Simulation summary

Task: estimate the r2SCAN with half a core hole result for an O atom (neighbours Zn at 1.97 Å (which has 4 O), Zn at 2.04 Å (4 O), In at 2.09 Å (5 O), In at 2.33 Å (6 O); 2.45 Å from the defect) at an O vacancy (charge 0; the missing O was bonded to 1 Ga and 3 Zn; nearest metals Ga at 1.4 Å, Zn at 1.7 Å, Zn at 1.8 Å, Zn at 2.5 Å and Zn at 3.5 Å) in amorphous In-Ga-Zn-O (In:Ga:Zn = 1:3:6) (1 eV broadening applied, energy calibrant: measured ZnO peak) (remark: not checked against measurements; a learned potential made the glass).
Answer: σ_peak (O K-edge absorption, 1st of 3 peaks) 1.19 Mb, peak absorption cross section at the oxygen K edge (2nd peak out of 3) 0.80 Mb and O K-edge XAS peak height (absolute cross section, 3rd of 3 peaks) 0.80 Mb

Task: estimate the r2SCAN with a full core hole result for an O atom (neighbours Ga at 1.86 Å (which has 4 O), Ga at 1.86 Å (4 O), Ga at 2.04 Å (5 O)) in amorphous gallium-zinc oxide (2:1 Ga:Zn) (pristine structure from quench run 7, 1 eV line broadening, absolute energy scale set by the measured peak of ZnO) (remark: not checked against measurements; a learned potential made the glass).
Answer: O K-edge XAS cross section at the maximum of the sole peak 1.19 Mb

Task: estimate the r2SCAN with a full core hole result for an O atom (of a hydroxyl; neighbours Ga at 1.91 Å (which has 4 O), Zn at 2.23 Å (5 O), In at 2.30 Å (6 O); H at 1.012 Å; 1.01 Å from the defect) at interstitial H (charge +1; as a hydroxyl; nearest metals Ga at 2.2 Å, Zn at 2.4 Å, Zn at 2.6 Å, Ga at 2.9 Å and In at 2.9 Å) in amorphous In-Ga-Zn-O (In:Ga:Zn = 2:1:3) (1 eV broadening applied, energy calibrant: measured ZnO peak) (remark: not checked against measurements; a learned potential made the glass).
Answer: σ_peak (O K-edge absorption, 1st of 3 peaks) 0.97 Mb, peak absorption cross section at the oxygen K edge (2nd peak out of 3) 1.61 Mb and O K-edge XAS peak height (absolute cross section, 3rd of 3 peaks) 0.39 Mb

Q: What does r2SCAN with a full core hole give for an O atom (neighbours In at 2.15 Å (which has 5 O), In at 2.23 Å (5 O), In at 2.27 Å (6 O), In at 2.27 Å (6 O)) in amorphous In-Ga-Zn-O (In:Ga:Zn = 2:1:1) (pristine structure from quench run 7, 1 eV line broadening, absolute energy scale set by the measured peak of ZnO) (remark: not checked against measurements; a learned potential made the glass)?
A: The σ_peak (O K-edge absorption, 1st of 3 peaks) is 1.14 Mb, the peak absorption cross section at the oxygen K edge (2nd peak out of 3) is 0.77 Mb and the O K-edge XAS peak height (absolute cross section, 3rd of 3 peaks) is 0.70 Mb.

Q: What does LAK with a full core hole on r2SCAN geometries give for an O atom (of a hydroxyl; neighbours Ga at 2.03 Å (which has 4 O), Ga at 2.10 Å (5 O), Zn at 2.36 Å (5 O); H at 0.981 Å; 0.98 Å from the defect) at interstitial H (charge +1; as a hydroxyl; nearest metals Ga at 2.4 Å, Ga at 2.4 Å, Ga at 2.5 Å, Ga at 2.9 Å and Zn at 3.1 Å) in amorphous gallium-zinc oxide (5:1 Ga:Zn) (1 eV broadening applied, energy calibrant: measured ZnO peak) (remark: not checked against measurements; a learned potential made the glass)?
A: The σ_peak (O K-edge absorption, 1st of 2 peaks) is 1.08 Mb and the peak absorption cross section at the oxygen K edge (2nd peak out of 2) is 1.02 Mb.

Q: What does r2SCAN with a full core hole give for an O atom (neighbours In at 2.12 Å (which has 4 O), In at 2.15 Å (5 O), Zn at 2.15 Å (4 O); 2.22 Å from the defect) at an O vacancy (charge +2; the missing O was bonded to 1 In, 1 Ga and 1 Zn; nearest metals In at 1.8 Å, Zn at 2.1 Å, Ga at 2.5 Å, Zn at 2.8 Å and Zn at 3.1 Å) in low-density amorphous structure of InGaZnO4 at 5.24 grams per cubic centimetre (1 eV broadening applied, energy calibrant: measured ZnO peak) (remark: not checked against measurements; a learned potential made the glass; includes a lasting rearrangement of the glass)?
A: The σ_peak (O K-edge absorption, 1st of 3 peaks) is 1.03 Mb, the peak absorption cross section at the oxygen K edge (2nd peak out of 3) is 0.80 Mb and the O K-edge XAS peak height (absolute cross section, 3rd of 3 peaks) is 0.49 Mb.

Task: estimate the LAK with a full core hole on r2SCAN geometries result for an O atom (neighbours Ga at 1.96 Å (which has 4 O), Ga at 2.02 Å (5 O), In at 2.19 Å (6 O), In at 2.35 Å (6 O)) in amorphous In-Ga-Zn oxide (In:Ga:Zn = 2:3:1) (defect-free, quenched sample 3, 1 eV broadening, energy scale calibrated to ZnO's measured peak) (remark: not checked against measurements; a learned potential made the glass).
Answer: σ_peak (O K-edge absorption, 1st of 2 peaks) 1.33 Mb and peak absorption cross section at the oxygen K edge (2nd peak out of 2) 0.77 Mb

Task: estimate the r2SCAN with half a core hole result for the mean spectrum of 8 random O atoms in amorphous In-Ga-Zn oxide (In:Ga:Zn = 3:1:1) (defect-free, quenched sample 6, 1 eV broadening, energy scale calibrated to ZnO's measured peak) (remark: not checked against measurements; a learned potential made the glass).
Answer: σ_peak (O K-edge absorption, 1st of 2 peaks) 1.12 Mb and peak absorption cross section at the oxygen K edge (2nd peak out of 2) 0.97 Mb

Task: estimate the r2SCAN with a full core hole result for an O atom (neighbours Ga at 1.82 Å (which has 4 O), In at 2.17 Å (6 O), Ga at 2.24 Å (5 O); 3.92 Å from the defect) at an O vacancy (charge +2; the missing O was bonded to 2 Ga and 1 Zn; nearest metals Ga at 2.2 Å, Zn at 2.5 Å, Ga at 2.9 Å, Ga at 3.0 Å and Ga at 3.2 Å) in amorphous In-Ga-Zn-O (In:Ga:Zn = 1:4:1) (1 eV broadening applied, energy calibrant: measured ZnO peak) (remark: not checked against measurements; a learned potential made the glass; includes a lasting rearrangement of the glass).
Answer: σ_peak (O K-edge absorption, 1st of 4 peaks) 0.71 Mb, peak absorption cross section at the oxygen K edge (2nd peak out of 4) 0.82 Mb, O K-edge XAS peak height (absolute cross section, 3rd of 4 peaks) 1.05 Mb and cross section at the 4th of 4 maxima in the O K-edge XANES 0.36 Mb

Task: estimate the LAK with a full core hole on r2SCAN geometries result for an O atom (neighbours Ga at 1.89 Å (which has 4 O), Zn at 2.00 Å (4 O), Zn at 2.03 Å (4 O), Zn at 2.11 Å (5 O)) in amorphous gallium-zinc oxide (1:5 Ga:Zn) (pristine structure from quench run 3, 1 eV line broadening, absolute energy scale set by the measured peak of ZnO) (remark: not checked against measurements; a learned potential made the glass).
Answer: σ_peak (O K-edge absorption, 1st of 2 peaks) 1.37 Mb and peak absorption cross section at the oxygen K edge (2nd peak out of 2) 0.52 Mb

Q: What does r2SCAN with half a core hole give for an O atom (neighbours Zn at 1.91 Å (which has 3 O), In at 2.11 Å (6 O), Zn at 2.13 Å (4 O), Zn at 2.18 Å (4 O); 2.73 Å from the defect) at an O vacancy (charge +2; the missing O was bonded to 4 Zn; nearest metals Zn at 1.5 Å, Zn at 1.9 Å, Zn at 2.8 Å, Zn at 2.9 Å and Zn at 3.0 Å) in amorphous indium-zinc oxide (1:3 In:Zn) (1 eV broadening applied, energy calibrant: measured ZnO peak) (remark: not checked against measurements; a learned potential made the glass; includes a lasting rearrangement of the glass)?
A: The σ_peak (O K-edge absorption, 1st of 2 peaks) is 1.25 Mb and the peak absorption cross section at the oxygen K edge (2nd peak out of 2) is 0.46 Mb.

Task: estimate the r2SCAN with a full core hole result for an O atom (neighbours Ga at 1.86 Å (which has 4 O), Ga at 1.87 Å (4 O), In at 2.29 Å (5 O)) in amorphous indium-gallium oxide (1:2 In:Ga) (pristine structure from quench run 5, 1 eV line broadening, absolute energy scale set by the measured peak of ZnO) (remark: not checked against measurements; a learned potential made the glass).
Answer: σ_peak (O K-edge absorption, 1st of 3 peaks) 1.23 Mb, peak absorption cross section at the oxygen K edge (2nd peak out of 3) 0.73 Mb and O K-edge XAS peak height (absolute cross section, 3rd of 3 peaks) 0.74 Mb